DFT results

In₂GaAsSb₂(100) surface (#119), film thickness 8.8 Å by HISS+SOC -> calculated band gap E_g 1.30 eV
TiNiGeSi(100) surface (#31), film thickness 3.8 Å by MS1 -> calculated band gap E_g 0.00 eV
Ru₂CuAl₃ (#123) by SOGGA -> calculated band gap E_g 0.00 eV
Pt₂NiCu₉ (#164) by r²SCAN+rVV10 -> calculated band gap E_g 0.00 eV
Hf₄InC₂Sb(112̄0) surface (#187), film thickness 8.3 Å by PBEsol -> calculated band gap E_g 0.00 eV
SrCaAg₂As₂(112̄0) surface (#164), film thickness 11.1 Å by r2SCAN -> calculated band gap E_g 0.27 eV
Rb₃As₂(110) surface (#15), film thickness 18.9 Å by N12 -> calculated band gap E_g 0.00 eV
Nb₂MoSi (#131) by rev-vdW-DF2 -> calculated band gap E_g 0.00 eV
SrIr₄In₆(001) surface (#121), film thickness 15.0 Å by r2SCAN -> calculated band gap E_g 0.00 eV
barytocalcite BaCaC₂O₆ by HISS -> calculated band gap E_g 7.69 eV
SrMgAg₂In₂(101̄0) surface (#164), film thickness 12.3 Å by HSE06 -> calculated band gap E_g 0.00 eV
Cu₂InAlSe₄ (#42) by HSE06 -> calculated band gap E_g 1.22 eV
AuAg4In (Cmmm) by r2SCAN -> calculated band gap E_g 0.00 eV
VCo₂B₄ (#71) by HSE06 -> calculated band gap E_g 0.00 eV
LiNbOsSn(110) surface (#216), film thickness 6.7 Å by r²SCAN+D3(BJ)-ATM+SOC -> calculated band gap E_g 0.00 eV
TaPt2 (I4/mmm), (110) surface, 4.8 Å film by HSE06 -> calculated band gap E_g 0.00 eV